dried amorphous SiO2, with strained, exposed Si and 1.4 free OH per nm², N atom (bonded to 2 C and Si) of intact adsorbed SiMe2(NMe2)2, coverage 0.69 per nm² | r2SCAN+rVV10 (remark: one small patch, and a learned potential made the glass; the surface is metastable, as it has a lower form) | length of the N–C bond: 1.45 angstrom | length of the N–Si bond: 1.71 angstrom | height h above the top non-H atom of the adsorbate-free slab: 2.4 angstrom
bare Si(100), with buckled dimers (p(2×2)), N atom (in C9H17HfN2; bonded to 2 C and Hf) of the adsorbed product of the step HfCp(NMe2)3 → Hf(C5H5)(NMe2)2* + NMe2*, coverage 0.85 per nm² | r2SCAN+rVV10 (remark: the product may have lower forms) | length of the N–C bond: 1.45 angstrom | length of the N–Hf bond: 2.02 angstrom | height h above the top non-H atom of the adsorbate-free slab: 2.9 angstrom